Computed values

Hf6 Pb1 Sn1 in Pm-3
functional: r2SCAN
absolute DOS spin polarization at EF: 5 %

Ca1 Cu1 Si1 in P63/mmc
functional: r²SCAN+rVV10
absolute DOS spin polarization at EF: 49 %
energy advantage of parallel spin alignment over the best alternative arrangement: 5 meV per magnetic atom

orthorhombic MnCoGe
functional: r2SCAN
absolute DOS spin polarization at EF: 85 %

Ba1 N1 Ni1 in P42/mmc
functional: r2SCAN
absolute DOS spin polarization at EF: 7 %

CaFe2Si2 in I4/mmm
functional: r2SCAN
remark: the magnetic order is undecided
absolute DOS spin polarization at EF: 58 %

orthorhombic Ti3Sn
functional: r2SCAN
absolute DOS spin polarization at EF: 0.0 %